DFT results

According to DFT (r2SCAN), Cl substituting for Se in YAgOSe (R-3m) (1 in 8) (remark: doubtful: the moment doesn't fit the electron count, so bands are partly filled on this k-mesh) has a net spin magnetization integrated over the cell of 0.778 μ_B and a maximum local spin moment of 0.061 μ_B. According to DFT (r2SCAN), Mo substituting for Si (site 3 of 3) in 6H-carborundum (P63mc) (1 in 24) has a net spin magnetization integrated over the cell of 2 μ_B. At the HISS level, P substituting for Te (site 1 of 3) in Ga4Al4Te3Se5 (P3m1) (1 in 9) (remark: doubtful) shows a net spin magnetization integrated over the cell of 1 μ_B. At the DFT (r2SCAN) level, neutral antisite Fe on the Bi sublattice in bismuth iron aluminum oxide Bi2FeAlO6 (R-3) (40-atom cell) (remark: not the ground state) shows a net spin magnetization integrated over the cell of 25 μ_B and a maximum local spin moment of 4.046 μ_B. According to r2SCAN+rVV10, Fe substituting for Cd in wurtzite cadmium(II) selenide (P63mc) (1 in 18) (remark: doubtful: the moment doesn't fit the electron count, so bands are partly filled on this k-mesh) has a net spin magnetization integrated over the cell of 4.115 μ_B and a maximum local spin moment of 3.482 μ_B. According to PBEsol+U, Cd substituting for Bi in Bi2Fe4O9 (Pbam) (1 in 4) (remark: not the ground state) has a net spin magnetization integrated over the cell of 39 μ_B and a maximum local spin moment of 4.195 μ_B. According to r2SCAN+D3(BJ)-ATM, a neutral Al vacancy defect (site 1 of 5) in Al5NAs4 (Cm) (30-atom cell) has a net spin magnetization integrated over the cell of 1 μ_B and a maximum local spin moment of 0.304 μ_B. At the DFT (PBEsol) level, W substituting for vanadium in zircon-type lanthanum orthovanadate (25% W) (remark: doubtful) shows a net spin magnetization integrated over the cell of 0.404 μ_B and a maximum local spin moment of 0.072 μ_B. According to DFT (LDA), Ti substituting for Y in potassium yttrium indium chloride KYIn2Cl6 (R3) (1 in 4) has a net spin magnetization integrated over the cell of 0.997 μ_B and a maximum local spin moment of 0.838 μ_B. At the DFT (LDA) level, a neutral Ga vacancy defect (site 2 of 3) in indium gallium aluminum phosphide InGa3Al3P7 (R3m) (42-atom cell) (remark: doubtful) shows a net spin magnetization integrated over the cell of 0.985 μ_B. According to r2SCAN+rVV10, B substituting for Zn in ZnO2 (zinc dioxide) (Pa-3) (1 in 8) has a net spin magnetization integrated over the cell of 1 μ_B and a maximum local spin moment of 0.331 μ_B. At the DFT (PBEsol) level, P substituting for S in a sheet of GdSI (1 in 12) shows a net spin magnetization integrated over the cell of 83 μ_B and a maximum local spin moment of 6.920 μ_B. At the DFT (PBEsol) level, Re substituting for Ag in AgBC4N4 (silver tetracyanoborate) (P-43m) (1 in 4) shows a net spin magnetization integrated over the cell of 2 μ_B and a maximum local spin moment of 0.477 μ_B. At the DFT (PBEsol) level, a neutral H vacancy defect in LiF2H (R-3m) (32-atom cell) shows a net spin magnetization integrated over the cell of 1 μ_B and a maximum local spin moment of 0.460 μ_B. At the MS2 level, Pb substituting for Na (site 2 of 2) in sodium cadmium titanium oxide Na2CdTiO4 (I-4) (25% Pb) shows a net spin magnetization integrated over the cell of 0.946 μ_B and a maximum local spin moment of 0.177 μ_B. According to r2SCAN+rVV10, P substituting for O (5-fold site) in paraelectric barium aluminum oxide (1 in 24) has a net spin magnetization integrated over the cell of 1 μ_B and a maximum local spin moment of 0.427 μ_B.